First-principles data

r²SCAN run on Mg3HfO5 [P63/mmc] finished: formation enthalpy = -2.95 eV/atom
r2SCAN+rVV10 run on monoclinic Mn3ZrS5 [C2/m] finished: formation enthalpy = -1.32 eV/atom
r²SCAN run on triclinic AuGaGeO5 [P-1] finished: formation enthalpy = -1.30 eV/atom
r2SCAN+D4 run on rhombohedral As2TeSe2 [R3m] finished: formation enthalpy = -0.07 eV/atom
r²SCAN run on orthorhombic NiGe4 [Pmm2] finished: formation enthalpy = -0.05 eV/atom
r2SCAN+rVV10 run on trigonal SbSe2 [P-3m1], treated as non-magnetic finished: formation enthalpy = -0.18 eV/atom
r²SCAN run on cubic Rh2MnSi [Fm-3m] finished: formation enthalpy = -0.74 eV/atom
r²SCAN run on rhombohedral Ba4O3 [R-3m] finished: formation enthalpy = -2.32 eV/atom
r2SCAN+rVV10 run on triclinic Cu2SnTaTe5 [P-1] finished: formation enthalpy = -0.24 eV/atom
r²SCAN run on orthorhombic lithium aluminum hydride [P21212] finished: formation enthalpy = -0.20 eV/atom [lab value: LiAlH4 (P21/c): formation enthalpy -113.4 kJ/mol]
r2SCAN+U run on monoclinic Cr2VO5 [Cm] finished: formation enthalpy = -2.18 eV/atom
r2SCAN+rVV10 run on monoclinic MoTcBr7 [C2/m] finished: formation enthalpy = -0.63 eV/atom
r²SCAN run on Cu2SiO3(O2) [P2/c] finished: formation enthalpy = -1.35 eV/atom
r2SCAN+rVV10 run on PmTaBr8 [P2/c] finished: formation enthalpy = -1.46 eV/atom
r²SCAN run on triclinic LaYCrO6 [P-1] finished: formation enthalpy = -3.02 eV/atom
r²SCAN run on Ba2BiGaO6 [Fm-3m] finished: formation enthalpy = -2.16 eV/atom
r²SCAN run on YMo4N5 [P4/mmm] finished: formation enthalpy = -0.84 eV/atom
r²SCAN run on trigonal Y2TiN2 [P-3m1] finished: formation enthalpy = -1.39 eV/atom
r²SCAN run on monoclinic Ru3Ge2 [P21] finished: formation enthalpy = -0.16 eV/atom
r2SCAN+rVV10 run on Ni4Bi2S [P4/mmm] finished: formation enthalpy = -0.03 eV/atom
r2SCAN+rVV10 run on monoclinic Fe2SeS2 [C2/m] finished: formation enthalpy = -0.41 eV/atom
r²SCAN run on trigonal Co3Pt2O7 [P3] finished: formation enthalpy = -0.97 eV/atom
r²SCAN run on cubic CaFe8As24 [Pm-3], treated as non-magnetic finished: formation enthalpy = -0.13 eV/atom
GGA-PBEsol run on Co4GeSi [Pbam] finished: formation enthalpy = -0.33 eV/atom